Simulation summary

1. one Na adatom on a single-layer h-BN sheet: rev-vdW-DF2 (remark: the same calculation in r2SCAN+rVV10 missed its lab check on metal adatoms) atomic adsorption energy with respect to the isolated atom (negative means binding) -0.150 eV
2. single Mo adatom on the Al(111) surface whose outermost layer is one-quarter Si: PBEsol (remark: the same calculation in r2SCAN+rVV10 missed its lab check on metal adatoms; the adatom is metastable, as it's lower once it enters or rearranges the surface; the added element's arrangement is assumed) atomic adsorption energy with respect to the isolated atom (negative means binding) -5.028 eV